An O atom (bonded to 1 Ga and 2 Zn; to 1 In and 2 Zn without the defect; 2.41 Å from the defect) at an O vacancy (charge +2; the missing O was bonded to 2 Ga and 1 Zn; nearest metals Ga at 1.8 Å, Ga at 2.0 Å, Zn at 2.3 Å, Zn at 3.0 Å and Zn at 3.7 Å) in low-density a-InGaZnO4 (ρ = 5.24 g/cm³) was studied in HSE06 on r2SCAN geometries (remark: such values missed their lab check; a learned potential made the glass; includes a lasting rearrangement of the glass), where its ¹⁷O quadrupole coupling constant (C_Q) equals 4.57 MHz.